DFT results

## SnSSe (space group C2/m, monoclinic)
r2SCAN+D3(BJ) results
mean distance d_avg of the 6 nearest atoms from the Sn site: 2.641 Å

## Sn2Zr2Se7Te (space group Pm, monoclinic)
r2SCAN+D3(BJ) results
mean distance d_avg of the 6 nearest atoms from the Sn site: 2.761 Å

## SnBiTe3 (space group P21/m, monoclinic)
r2SCAN+rVV10 results
mean distance d_avg of the 6 nearest atoms from the Sn site: 3.084 Å

## ZrSnSe4 (space group P2/m)
r2SCAN+rVV10 results
mean distance d_avg of the 6 nearest atoms from the Sn site: 2.723 Å

## SnPt2SSe5 (space group Cm)
r2SCAN+D3(BJ) results
mean distance d_avg of the 6 nearest atoms from the Sn site: 2.655 Å

## Hf4SnSSe9 (space group Cm, monoclinic)
HSE06+D3 results
mean distance d_avg of the 6 nearest atoms from the Sn site: 2.655 Å

## Sn4Se3S (space group C2, monoclinic)
r²SCAN results
mean distance d_avg of the 6 nearest atoms from the Sn site: 3.054 Å

## Ta2SnTe6 (space group C2/m, monoclinic)
rVV10 results
mean distance d_avg of the 6 nearest atoms from the Sn site: 3.024 Å

## Pb3SnTi2O9 (space group Pm, monoclinic)
r²SCAN results
mean distance d_avg of the 6 nearest atoms from the Sn site: 2.059 Å

## Hf3Sn3S2Se10 (space group Cm, monoclinic)
r2SCAN+D3(BJ) results
mean distance d_avg of the 6 nearest atoms from the Sn site: 2.690 Å

## Ba2Ag2SnSe4S (space group Cm, monoclinic)
GGA-PBEsol results
mean distance d_avg of the 6 nearest atoms from the Sn site: 2.740 Å

## Sn2TaTe6 (space group C2/m, monoclinic)
r2SCAN+rVV10 results
mean distance d_avg of the 6 nearest atoms from the Sn site: 2.979 Å